According to PBEsol, the band of the umbrella of CH3 bonded to C (one mode per cell) at the reacting site after the step N-H* + Si(nPr)Cl3 → N-Si(nPr)Cl2* + HCl on β-Si3N4(0001) with 6.0 NH2 and 6.0 NH per nm² (1.5 nm² cell) (remark: such values missed their lab check in r2SCAN+rVV10; the product may have lower forms) has a harmonic wavenumber of 1334 1/cm.